DFT results

At the DFT-r2SCAN level, Sb2InSn (space group P4/mmm) (-1% biaxial strain in the (001) plane) (remark: doubtful: the k-mesh, or the interpolation on it, may be too coarse) shows an electronic DOS in a window of about ±0.2 eV centered on the Fermi energy of 0.482 states/eV per atom and an average vF of 8.838 10⁵ m/s.
According to SCAN+rVV10, Ti2ZrSiGe5 (space group C2) has an electronic DOS in a window of about ±0.2 eV centered on the Fermi energy of 0.421 states/eV per atom.
At the BEEF-vdW level, CaSn2Bi2 (space group R-3m) (-3% biaxial strain in the (10-10) plane) shows an electronic DOS in a window of about ±0.2 eV centered on the Fermi energy of 0.093 states/eV per atom.
According to DFT-HSE06, Rh2RuAl4 (space group R3m) (remark: doubtful: the average over energy may be far from the value at the Fermi level itself, and can even change the other way) has an electronic DOS in a window of about ±0.2 eV centered on the Fermi energy of 0.460 states/eV per atom.